First-principles data

La-Mn compound LaMn (No. 221)
functional: r²SCAN
energy of formation: 0.06 eV/atom

Mn3CaB8O16 (No. 1)
functional: r2SCAN+U
energy of formation: -2.61 eV/atom